At the r2SCAN+rVV10 level, Li₂ZnCl₄ (Pmn2₁) shows a static k value of 4.

In experiments on LiF (NaCl structure, Fm-3m), the static permittivity is 9.27. At the r2SCAN meta-GGA level, LiF (P6₃mc) shows a static k value of 4.

At the r2SCAN+rVV10 level, K4AgCl5 (I4) shows a static k value of 6.

According to r2SCAN meta-GGA, K2Nb2Si3O12 (P213) has a static k value of 16.

According to r2SCAN meta-GGA, KNaTe (P63mc) has a static k value of 10.

According to r2SCAN+rVV10, spinel Y₂ZnSe₄ has a static k value of 15.

According to r2SCAN+rVV10, NaAg₃Sc₄S₈ (P3̄m1) has a static k value of 21.

At the r2SCAN+rVV10 level, Li₂PtN₂ (P3̄m1) shows a static k value of 14.

According to r2SCAN meta-GGA, Cs2BiReO6 (R3) has a static k value of 9.

According to r2SCAN meta-GGA, β-CdP₂ (P4₃2₁2) has a static k value of 11.

At the r2SCAN+rVV10 level, KBeF3 (Cmc21) shows a static k value of 5.

According to r2SCAN+rVV10, PdHfTe₂ (P3m1) has a static k value of 14.

At the r2SCAN meta-GGA level, cubic perovskite CsMgF₃ shows a static k value of 7.

At the r2SCAN meta-GGA level, α-LiNH₂ shows a static k value of 6.

According to r2SCAN meta-GGA, UTiV2O10 (C2/c) has a static k value of 46.

According to r2SCAN+rVV10, ZrSe2S (P21/m) has a static k value of 13.

At the r2SCAN+rVV10 level, Cs2GeBrCl3 (Aem2) shows a static k value of 14.

At the r2SCAN meta-GGA level, CsBrF₄ (Immm) shows a static k value of 7.

When TlI (Cmcm) is measured, the static permittivity is 20.7 (orthorhombic, 293 K, at 10 kHz). According to r2SCAN+rVV10, TlI (Cmcm) has a static k value of 20.

At the r2SCAN meta-GGA level, CuScSeS (P3m1) shows a static k value of 18.

At the r2SCAN meta-GGA level, SbAsO₄ (P2₁/m) shows a static k value of 15.

At the r2SCAN+rVV10 level, Cs2CdGe4 (Imm2) shows a static k value of 10.

According to r2SCAN+rVV10, LaBi₃S₆ (Pmn2₁) has a static k value of 85.

At the r2SCAN meta-GGA level, La2Si6O15 (R-3c) shows a static k value of 8.